Task: estimate the BEEF-vdW result for InGa$_{3}$Al$_{4}$Se$_{8}$ (P3m1) (remark: doubtful: it includes the strain energy of another functional's geometry).
Answer: formation energy -0.63 eV/atom

Q: What does DFT (LDA) give for Ba$_{4}$TiRu$_{3}$O$_{12}$ (R$\bar{3}$m) (remark: doubtful: it includes the strain energy of another functional's geometry)?
A: The formation energy is -2.51 eV/atom.